Computed values

r²SCAN+rVV10 predicts that an isolated Mo adatom on Ta(110) whose top layer contains Ge at a fraction of 1/4 (remark: the adatom is metastable, as it's lower once it enters or rearranges the surface; the clean slab's structure differs between functionals; the added element's arrangement is assumed) has a nearest-neighbor Ge distance at the lowest-energy site of 2.48 Å, a h_ad at the global-minimum site (zero at the clean surface's outermost atom) of 1.32 Å, a Bader charge at the most stable site of -0.41 e and a magnitude of the adatom's Hirshfeld magnetic moment (spin only) at the lowest-energy site of 0.00 Bohr magnetons.